First-principles data

Q: What does harmonic transition-state theory on RPBE//rev-vdW-DF2 give for the elementary step CH₃CH₂OH* → CH₃CH₂O* + H* on C₂H₅-covered Ru(0001) with 4.9 preadsorbed C₂H₅ per nm² (lateral cell area: 1.02 nm²) (remark: the layer has a lower arrangement that the search missed; the layer rearranges into a lower form than its reference; the search may have missed a lower arrangement of the layer; any barrier to entering the layer is left out)?
A: The log10(reaction probability per collision from the gas) at 300 °C, site blocking by the layer ignored is -12.4.

Q: What does harmonic transition-state theory on r²SCAN+rVV10//rev-vdW-DF2 give for the reaction MoH2Cp2* → MoH2(cyclo[CCHCHCHCH])(Cp)* + H* on Mo(110) precovered with 6.8 O per nm² (lateral cell area: 1.75 nm²) (remark: the same calculation in rev-vdW-DF2 missed its lab check on clean surfaces' barriers; may be too fast, as any rise to the separated fragments isn't counted)?
A: The log10(reaction probability per collision from the gas) at 300 °C, site blocking by the layer ignored is 0.0.